{"compound": "PtSn3Se4S4", "space_group": "P-3m1", "system": "(0001) surface", "method": "r²SCAN+rVV10", "surface formation energy [J/m²]": 0.14}
{"compound": "Mo₂W₂TlNa₂O₁₂", "space_group": "P4̄m2, no. 115", "method": "r2SCAN", "width of the transparency window above the lowest plasmon [eV]": 0.00, "energy width of the hyperbolic regime [eV]": 0.00, "chroma in the L*a*b* color space": 23, "L* value": 41, "red–green coordinate a*": 22, "b*": 7}
{"compound": "Zn₅Te₄Se", "space_group": "P3m1, no. 156", "method": "r²SCAN+rVV10", "magnetization M [Bohr magnetons per atom]": 0.00}
{"compound": "Ti4N3", "space_group": "P2/c", "system": "(111) surface", "method": "r2SCAN", "surface formation energy [J/m²]": 2.29}
{"compound": "OsTc3N2", "space_group": "P-6m2", "method": "r2SCAN", "magnetization M [Bohr magnetons per atom]": 0.00}
{"compound": "Pd5CuCd3", "space_group": "I4mm", "system": "spin-orbit: if heavy", "method": "r2SCAN", "r2SCAN resistivity of a square wire of width 8 nm at room temperature, including any spin-orbit correction [μΩ cm]": 22.0}
{"compound": "calcium bismuth fluoride (CaBiF₆)", "space_group": "R3̄, no. 148", "method": "HSE06", "theoretical min. direct gap [eV]": 4.10}
{"compound": "2H-MoSe2", "space_group": "P63/mmc", "method": "HSE06", "theoretical min. direct gap [eV]": 1.87, "measured": "smallest direct gap 1.55 eV (single crystal, 300 K, A exciton transition energy, exciton binding not added, piezoreflectance)"}
{"compound": "actinium rhodium carbide (AcRhC₂)", "space_group": "P4₁, no. 76", "method": "r2SCAN", "magnetization M [Bohr magnetons per atom]": 0.00}
{"compound": "Zr5AlSi2N", "space_group": "C2/c", "method": "r2SCAN", "cell volume per atom [Å3/atom]": 17.4}
{"compound": "Nb₆SnBi intermetallic", "space_group": "Pm3̄, no. 200", "method": "r2SCAN", "rigidity modulus [GPa]": 53, "modulus of elasticity [GPa]": 144}
{"compound": "Tm5Pb3Ge", "space_group": "P63/mcm", "method": "r²SCAN with the coupling to phonons", "electronic specific heat coefficient γ calculated with r2SCAN [mJ/(mol K²)]": 14.52}
{"compound": "aluminum tungsten nitride (Al₂WN₃)", "space_group": "I4/mmm, no. 139", "method": "r2SCAN", "rigidity modulus [GPa]": 104, "modulus of elasticity [GPa]": 279}
{"compound": "RaGeAs₂", "space_group": "P2₁/c, no. 14", "method": "HSE06+D3", "theoretical min. direct gap [eV]": 1.03, "theoretical E_g^SOC [eV]": 0.97, "mass per unit volume [g/cm3]": 6.50, "energy relative to the most stable decomposition products [meV per atom]": 35}
{"compound": "calcium tin nitride (Ca₉Sn₃N₂)", "space_group": "P3̄m1, no. 164", "method": "Meep, on r²SCAN", "extinction ratio of the wire-grid polariser at a wavelength of 365 nm [dB]": 23.9, "wire-grid polarizer transmittance at 365 nm [%]": 66}
{"compound": "Cd₃Li₂GeTe₃Se₂S", "space_group": "P1, no. 1", "method": "r²SCAN+rVV10", "modulus of elasticity [GPa]": 42}
{"compound": "YGaAl₂ intermetallic", "space_group": "P4/mmm, no. 123", "method": "r2SCAN", "rigidity modulus [GPa]": 60, "modulus of elasticity [GPa]": 143}
{"compound": "GaCaNaNF", "space_group": "P4/nmm, no. 129", "method": "r2SCAN", "B_0 [GPa]": 71}
{"compound": "Fe₃Ni intermetallic", "space_group": "P4/mmm, no. 123", "system": "(1 0 2)-oriented surface", "method": "r2SCAN", "surface formation energy [J/m²]": 2.31}
{"compound": "orthorhombic SiS₂", "method": "r²SCAN+rVV10", "maximum directional lattice thermal conductivity at room temperature from the Boltzmann transport equation with r2SCAN [W/mK]": 34.77}
{"compound": "TiNbS4", "space_group": "P-3m1", "method": "r²SCAN+rVV10", "rigidity modulus [GPa]": 32, "modulus of elasticity [GPa]": 77}
{"compound": "strontium lead niobium oxide (Sr₂PbNbO₆)", "space_group": "P2₁/c, no. 14", "system": "(0 1 1)-oriented surface", "method": "r2SCAN", "surface formation energy [J/m²]": 0.33}
{"compound": "Al₄AgK₂RbO₈", "space_group": "P2₁2₁2₁, no. 19", "method": "r²SCAN+rVV10", "B_0 [GPa]": 88}
{"compound": "KBaPb2Hf2TiTaS12", "space_group": "P-1", "method": "Meep, on r²SCAN with the gap of HSE06", "extinction ratio of the wire-grid polariser at a wavelength of 248 nm [dB]": 55.1, "wire-grid polarizer transmittance at 248 nm [%]": 41}
{"compound": "magnesium cobalt aluminum oxide (MgCoAlO₄)", "space_group": "P4₁22, no. 91", "method": "r²SCAN+U", "rigidity modulus [GPa]": 98, "modulus of elasticity [GPa]": 253}
{"compound": "CaKHF₂", "space_group": "Pnma, no. 62", "method": "HSE06", "theoretical min. direct gap [eV]": 6.18}
{"compound": "Sn₂Bi intermetallic", "space_group": "R3̄m, no. 166", "method": "r2SCAN", "B_0 [GPa]": 32}
{"compound": "strontium platinum antimonide (Sr₂PtSb₂)", "space_group": "Cmc2₁, no. 36", "system": "(1 3 0)-oriented surface", "method": "r2SCAN", "surface formation energy [J/m²]": 0.64}
{"compound": "Si7S4", "space_group": "I-42m", "method": "r2SCAN", "cell volume per atom [Å3/atom]": 23.2}
{"compound": "(0 1 0)-oriented Cu₂SiTe₃ surface", "space_group": "Pnma, no. 62", "method": "r2SCAN", "surface formation energy [J/m²]": 0.17}
{"compound": "Zn₃GeP₂Se₂", "space_group": "Pm, no. 6", "method": "HSE06", "theoretical min. direct gap [eV]": 0.59, "theoretical E_g^SOC [eV]": 0.57}
{"compound": "TiW4Si3", "space_group": "I4/mcm", "method": "r2SCAN", "slope of wavenumber versus pressure for the highest mode at the Brillouin zone centre [cm⁻¹ per GPa]": 2.60, "Gruneisen parameter of the highest-frequency Gamma-point phonon": 1.30, "dω/dP of the highest Raman-active mode [cm⁻¹ per GPa]": 2.96, "smallest zone-centre mode Grüneisen parameter γ_i (ω > 50 cm⁻¹)": 1.14, "bulk modulus from hydrostatic compression [GPa]": 255, "highest Γ-point phonon frequency without LO–TO splitting [cm-1]": 508}